Task: estimate the DFT-r2SCAN result for Cu2HgGeTeS3 (Cm).
Answer: rms displacement of S along the a axis at 298 K 0.100 Å, root mean square displacement (RMSD) of S along the crystallographic b axis at 298 K 0.105 Å and rms thermal displacement of S atoms parallel to c at 298 K 0.102 Å

Task: estimate the r2SCAN+rVV10 result for Ba2SnTe2S2 (P21/m).
Answer: rms displacement of Te along the a axis at 298 K 0.136 Å, root mean square displacement (RMSD) of Te along the crystallographic b axis at 298 K 0.170 Å, rms thermal displacement of Te atoms parallel to c at 298 K 0.116 Å, rms displacement of S along the a axis at 298 K 0.123 Å, root mean square displacement (RMSD) of S along the crystallographic b axis at 298 K 0.108 Å and rms thermal displacement of S atoms parallel to c at 298 K 0.123 Å

Task: estimate the r2SCAN+rVV10 result for K4Y3SbSe8 (R-3m).
Answer: rms thermal displacement of Se atoms parallel to c at 298 K 0.099 Å and √⟨u_⊥c²⟩ of Se at 298 K 0.098 Å

Task: estimate the DFT-r2SCAN result for δ1-ZnLiPO4.
Answer: rms displacement of Li along the a axis at 298 K 0.116 Å, root mean square displacement (RMSD) of Li along the crystallographic b axis at 298 K 0.111 Å, rms thermal displacement of Li atoms parallel to c at 298 K 0.107 Å, rms displacement of Zn along the a axis at 298 K 0.096 Å, root mean square displacement (RMSD) of Zn along the crystallographic b axis at 298 K 0.092 Å and rms thermal displacement of Zn atoms parallel to c at 298 K 0.088 Å

Q: What does DFT-r2SCAN give for In2SnO5 (Cmcm)?
A: The rms displacement of In along the a axis at 298 K is 0.067 Å, the root mean square displacement (RMSD) of In along the crystallographic b axis at 298 K is 0.064 Å, the rms thermal displacement of In atoms parallel to c at 298 K is 0.069 Å, the rms displacement of Sn along the a axis at 298 K is 0.066 Å, the root mean square displacement (RMSD) of Sn along the crystallographic b axis at 298 K is 0.062 Å and the rms thermal displacement of Sn atoms parallel to c at 298 K is 0.056 Å.

Q: What does DFT-r2SCAN give for Sr2Bi2O7 (Imma)?
A: The rms displacement of Sr along the a axis at 298 K is 0.081 Å, the root mean square displacement (RMSD) of Sr along the crystallographic b axis at 298 K is 0.104 Å, the rms thermal displacement of Sr atoms parallel to c at 298 K is 0.107 Å, the rms displacement of Bi along the a axis at 298 K is 0.059 Å, the root mean square displacement (RMSD) of Bi along the crystallographic b axis at 298 K is 0.060 Å and the rms thermal displacement of Bi atoms parallel to c at 298 K is 0.061 Å.

Q: What does DFT-r2SCAN give for Ruddlesden-Popper Zn2K3F7?
A: The rms thermal displacement of K atoms parallel to c at 298 K is 0.109 Å, the √⟨u_⊥c²⟩ of K at 298 K is 0.126 Å, the rms thermal displacement of Zn atoms parallel to c at 298 K is 0.087 Å, the √⟨u_⊥c²⟩ of Zn at 298 K is 0.080 Å, the rms thermal displacement of F atoms parallel to c at 298 K is 0.122 Å and the √⟨u_⊥c²⟩ of F at 298 K is 0.128 Å.

Q: What does r2SCAN+U+rVV10 give for CsFeI3 (C2/c)?
A: The rms displacement of Cs along the a axis at 298 K is 0.187 Å, the root mean square displacement (RMSD) of Cs along the crystallographic b axis at 298 K is 0.190 Å, the rms thermal displacement of Cs atoms parallel to c at 298 K is 0.222 Å, the rms displacement of Fe along the a axis at 298 K is 0.147 Å, the root mean square displacement (RMSD) of Fe along the crystallographic b axis at 298 K is 0.151 Å and the rms thermal displacement of Fe atoms parallel to c at 298 K is 0.161 Å.

Task: estimate the DFT-r2SCAN result for AuPdTeO6 (C2/c, #15).
Answer: rms displacement of Pd along the a axis at 298 K 0.058 Å, root mean square displacement (RMSD) of Pd along the crystallographic b axis at 298 K 0.061 Å, rms thermal displacement of Pd atoms parallel to c at 298 K 0.074 Å, rms displacement of Au along the a axis at 298 K 0.070 Å, root mean square displacement (RMSD) of Au along the crystallographic b axis at 298 K 0.076 Å and rms thermal displacement of Au atoms parallel to c at 298 K 0.071 Å

Task: estimate the DFT-r2SCAN result for schoenite (K2Mg(SO4)2·6H2O).
Answer: rms displacement of O along the a axis at 298 K 0.154 Å, root mean square displacement (RMSD) of O along the crystallographic b axis at 298 K 0.161 Å and rms thermal displacement of O atoms parallel to c at 298 K 0.158 Å

Q: What does DFT-r2SCAN give for KAl(CO3)(OH)2 (Cmcm)?
A: The rms displacement of H along the a axis at 298 K is 0.182 Å, the root mean square displacement (RMSD) of H along the crystallographic b axis at 298 K is 0.143 Å, the rms thermal displacement of H atoms parallel to c at 298 K is 0.158 Å, the rms displacement of C along the a axis at 298 K is 0.131 Å, the root mean square displacement (RMSD) of C along the crystallographic b axis at 298 K is 0.088 Å and the rms thermal displacement of C atoms parallel to c at 298 K is 0.100 Å.

Q: What does r2SCAN+U give for Ru4MnBa10O20 (I4/mmm, #139)?
A: The rms thermal displacement of O atoms parallel to c at 298 K is 0.090 Å and the √⟨u_⊥c²⟩ of O at 298 K is 0.088 Å.

Task: estimate the DFT-r2SCAN result for CePtIn (P-62m).
Answer: rms thermal displacement of Ce atoms parallel to c at 298 K 0.086 Å, √⟨u_⊥c²⟩ of Ce at 298 K 0.089 Å, rms thermal displacement of Pt atoms parallel to c at 298 K 0.091 Å, √⟨u_⊥c²⟩ of Pt at 298 K 0.097 Å, rms thermal displacement of In atoms parallel to c at 298 K 0.095 Å and √⟨u_⊥c²⟩ of In at 298 K 0.088 Å

Task: estimate the r2SCAN+rVV10 result for HoRbS2 (R-3m, #166).
Answer: rms thermal displacement of Rb atoms parallel to c at 298 K 0.106 Å, √⟨u_⊥c²⟩ of Rb at 298 K 0.126 Å, rms thermal displacement of Ho atoms parallel to c at 298 K 0.091 Å, √⟨u_⊥c²⟩ of Ho at 298 K 0.081 Å, rms thermal displacement of S atoms parallel to c at 298 K 0.091 Å and √⟨u_⊥c²⟩ of S at 298 K 0.090 Å

Task: estimate the r2SCAN+U result for FeMg2O4 (Cmmm, #65).
Answer: rms displacement of O along the a axis at 298 K 0.068 Å, root mean square displacement (RMSD) of O along the crystallographic b axis at 298 K 0.064 Å and rms thermal displacement of O atoms parallel to c at 298 K 0.064 Å

Q: What does DFT-r2SCAN give for SrSO4 (P2_1/c, #14)?
A: The rms displacement of O along the a axis at 298 K is 0.107 Å, the root mean square displacement (RMSD) of O along the crystallographic b axis at 298 K is 0.114 Å and the rms thermal displacement of O atoms parallel to c at 298 K is 0.108 Å.